Simulation summary

[r²SCAN-D4//ωB97X-D3(BJ)] the gas-phase dissociative ionization e⁻ + Ir(hfac)(C2H4) → Ir(hfac) + C2H4⁺ + 2 e⁻, hfac: hexafluoroacetylacetonato (remark: not checked against measurements): thermochemical threshold at 0 K = 12.76 eV